Simulation summary

r2SCAN+rVV10 run on Ti8GaC4 in C2/m, monoclinic, Sc replacing Ti (site 2 of 2), on 1 of 16 sublattice sites finished: ΔE_sub = 0.28 eV
PBEsol run on ordered Ga0.7Al0.3 (100) surface in C2/m, monoclinic, film thickness 14.8 Å finished: calculated E_gap = 0.00 eV
rev-vdW-DF2 run on Ga6N5Sb in Pm, monoclinic finished: N(E) within ~0.4 eV of E_F = 0.118 states/eV per atom
MACE-MPA-0 (machine-learned potential) run on Ti2GeN in R-3m, rhombohedral, Si replacing Ge, on 1 of 7 sublattice sites finished: ΔE_sub = 0.07 eV
SCAN+rVV10 run on FrNa2AsS4 in I-42m, tetragonal finished: average electron effective mass = 0.91 m₀
PBEsol run on Pt2Pd8Bi (100) surface in C2/m, monoclinic, film thickness 20.7 Å finished: N(E) within ~0.2 eV of E_F = 1.296 states/eV per atom
r²SCAN run on Hf4SbAsP2 (11-20) surface in P-6m2, hexagonal, film thickness 9.3 Å finished: surface energy per unit area = 1.72 J/m2
PBEsol run on FrVTe2 (001) surface in C2/c, monoclinic, film thickness 11.3 Å finished: electron affinity = 3.84 eV